At the r²SCAN ΔSCF on r²SCAN+rVV10 geometries level, an F atom (bonded to N; one of 2 alike) of intact adsorbed NF3 on bare monoclinic HfO2(001) (coverage 0.95 per nm²) (remark: not checked against measurements; the surface is metastable, as it has a lower form; at best metastable, as a reacted form is lower; less sure, as electrons probably drifted into a level that the hole pulls down) shows a F 1s binding energy minus that of F bonded to N in gaseous NF<sub>3</sub> of -0.33 eV and a final-state term of ΔBE(F 1s) vs. gas-phase NF<sub>3</sub> (reference F bonded to N) of -1.90 eV.